DFT results

Calculations on RuNiSi2 (P2_1) (biaxial ε∥ = +1.6%, (100) plane) with DFT (LDA) (remark: without LO-TO splitting) yield a highest phonon wavenumber at q = 0 (without LO–TO splitting) of 441 cm-1.
With PBE0, we obtain for Li2MgZrO4 (I-4m2) (+0.8% uniaxial strain along [001]) a calculated lowest direct bandgap of 5.700 eV.
With DFT (r2SCAN), we obtain for ordered Sn0.25Si0.25Ge0.5 (R3m) (-1.2% uniaxial deformation along [0001]) a calculated bandgap energy of 0.00 eV.
Calculations on a sheet of AgP2BiSe6 (+3% biaxial strain in its plane) with PW91 yield a calculated bandgap energy of 1.31 eV.
Calculations on cubic cesium germanium bromide with DFT (LDA) yield a calculated bandgap energy of 0.54 eV.
With SevenNet-0+D3(BJ) (machine-learned potential), we obtain for WMoS3Se (Cm) (biaxial ε∥ = +1.5%, (100) plane) an atomic volume of 18.2 A^3/atom.
With PET-MAD-S 1.6 (machine-learned potential), we obtain for ordered HgS0.5Se0.5 (P3m1) (biaxial ε∥ = -3.6%, (0001) plane) a lowest zone-center optical phonon frequency (negative if imaginary) of 17.48 cm-1.
With PBE+D3(BJ), we obtain for ZrPtSe4 (P2/m) (1.5 GPa) a calculated bandgap energy of 0.00 eV.
With DFT (PBEsol), we obtain for B2 RuZr (Pm-3m) (on the lattice of CuZr) an average DOS within approximately ±0.2 eV of the Fermi level of 0.296 states/eV per atom, an average Fermi velocity of 6.425 10⁵ m/s, a Voigt–Reuss–Hill shear modulus of 86.80 GPa, a VRH-averaged elastic modulus E of 228.2 GPa, an elastic constant C11 of 364.8 GPa and an elastic constant C12 of 125.3 GPa.
Calculations on In3GaAl2Sb6 (P-4m2) with MACE-MPA-0 (machine-learned potential) yield an elastic constant C44 of 28.00 GPa, a ν (Hill average) of 0.305, a hardness (Vickers, empirical estimate) of 3.092 GPa, a longitudinal sound velocity vl (polycrystalline) of 3.798 km/s, an isotropic aggregate VS of 2.013 km/s and a Debye characteristic temperature from elastic data of 209.2 K.
Calculations on reidite (zirconium silicate) (I4_1/a) (biaxial ε∥ = +1%, (100) plane) with rigid-ion Morse (force field) yield a total energy per atom referenced to zero strain of 2.926 meV atom⁻¹ and an average in-plane stress (tensile positive) of 4.594 GPa.
Calculations on RuCo4Si10 (I4/mmm) (+2% biaxial strain in the (001) plane) with DFT (PBE) yield a unit-cell edge length a of 3.852 Å, a c of 27.14 Å, a ρ of 5.093 g/cm3, a nearest-neighbor distance averaged over all atoms of 2.337 Å, a minimum first-shell distance around Si of 2.324 Å and a maximum first-shell bond length around silicon of 2.724 Å.
With PET-OMAD-S (machine-learned potential), we obtain for Ba2ZnTeO6 (Fm-3m) (biaxial ε∥ = -1%, (001) plane) an atomic volume of 13.6 A^3/atom.
Calculations on LiPSe2 (Cm) with hybrid DFT (HSE06) yield a calculated lowest direct bandgap of 0.535 eV.
With optB88-vdW, we obtain for WMoSe2Te2 (P-6m2) an atomic volume of 24.2 A^3/atom.
With LAK, we obtain for ordered Ta0.5Nb0.5C (P3m1) (lattice parameters set to TaNbN2 values) an average DOS within approximately ±0.4 eV of the Fermi level of 0.435 states/eV per atom.
Calculations on InTiAs2 (P3m1) with RPBE yield a total magnetic moment per atom of 0.24 μB/atom.
Calculations on NbMoS3Se (P3m1) with DFT (PBE) (remark: doubtful: it includes the strain energy of another functional's geometry) yield a ΔHf of -0.92 eV per atom.
Calculations on In2AlP2As (P3m1) with DFT (r2SCAN) yield an effective mass of electrons of 0.09 mₑ.
With GFN1-xTB (tight binding), we obtain for ordered Ga0.5Al0.5As (Cm) (biaxial ε∥ = -1%, (001) plane) a total energy per atom referenced to zero strain of 1.466 meV atom⁻¹ and an average in-plane stress (tensile positive) of -1.047 GPa.
Calculations on a sheet of NbSSe (on the lattice of MoSSe) with DFT (LDA) (remark: doubtful) yield a WF of 5.90 eV.
Calculations on hcp nickel (biaxial ε∥ = +3%, (0001) plane) with EAM (force field) yield a total energy per atom referenced to zero strain of 20.93 meV atom⁻¹ and an average in-plane stress (tensile positive) of 9.442 GPa.
With DFT (r2SCAN), we obtain for HfZr4NbN6 (Cm) (-3% biaxial strain in the (001) plane) a unit-cell edge length a of 16.16 Å, a b lattice parameter of 3.117 Å, a c of 5.701 Å, a ρ of 8.836 g/cm3, a nearest-neighbor distance averaged over all atoms of 2.202 Å and a minimum first-shell distance around Nb of 2.193 Å.
Calculations on HfO2 (P42/nmc) with r²SCAN+rVV10 (remark: doubtful: it includes the strain energy of another functional's geometry) yield a ΔHf of -3.95 eV per atom. Experimentally, HfO2 (phase not stated) has a formation enthalpy of -271.5 kcal/mol, or -3.924 eV/atom (298 K).